Computed values

Ti6WIr5 (space group Cmmm)
functional: DFT-r2SCAN
lattice constant a: 4.303 Å
lattice constant b: 12.92 Å
lattice constant c: 6.454 Å
density: 13.26 g/cm³
mean distance to the nearest neighbour: 2.672 Å
mean distance from Ti to its 14 nearest neighbours: 2.868 Å